DFT results

At the r²SCAN on r²SCAN+rVV10 geometries level, a freestanding (011)-oriented Hf$_{0.5}$Zr$_{0.5}$O$_2$ thin film 8 cation layers thick, cut from the ferroelectric orthorhombic Pca2_1 phase (polar axis along c, alternating Hf and Zr planes, clean surfaces) (remark: not checked against measurements) shows an energy of the crystal that it was cut from relative to the bulk monoclinic (P21/c) phase of 54.6 meV per cation.